Calculated properties

At the PBE+D3(BJ) level, a sheet of Bi2Te3 (R-3m) (2 layers) shows a cleavage energy Ecl of 0.47 J m-2.